DFT results

When Pb single atom on pristine GaSe monolayer, free-standing is calculated with RPBE on r2SCAN+rVV10 geometries (remark: the same calculation in r2SCAN+rVV10 missed its lab check), the binding energy (at its deepest site, against the free atom, positive if bound) is 0.37 eV.
We ran HSE06 on a F interstitial paired with a Si vacancy in zinc-blende Si0.5Ge0.5 (an ordered alloy, net spin 0 μB at charge +1 and 1 μB at charge 0) (remark: the same atoms are lower as another defect; such energies were too low in their lab check) and found that its vertical emission energy if radiative (electron capture at charge +1) is 0.62 eV, its vertical photoionization energy (electron release from charge 0) is 0.96 eV, its vertical emission energy if radiative (hole capture at charge 0) is 0.14 eV and its vertical photoionization energy (hole release from charge +1) is 0.47 eV.
When Mo(CO)6 adsorbed on a full inhibitor layer of pivalic acid (bound by tBuCOOH + OH* → C5H9O2* + H2O; 3.6 per nm²), less one molecule per cell, on amorphous Al2O3 film surface with an areal OH density of 7.2/nm² (1.11 nm² cell, gas at 10 Pa) is calculated with transition-state theory on ωB97M-V//r2SCAN+rVV10 (remark: not checked against measurements; one patch of a glass that a learned potential made; the slab has a lower form; with estimated vibrations), the log10 of the equilibrium fractional coverage by the intact molecule, ignoring reactions (250 °C) is -7.9.
When a Ga atom (bonded to 4 O at 1.84 to 1.85 Å) in amorphous In-Ga-Zn oxide (In:Ga:Zn = 1:2:1) (defect-free, quenched sample 1) is calculated with HSE06 on r2SCAN geometries (remark: such values missed their lab check; a learned potential made the glass), the quadrupole coupling C_Q of ⁷¹Ga is 11.2 MHz.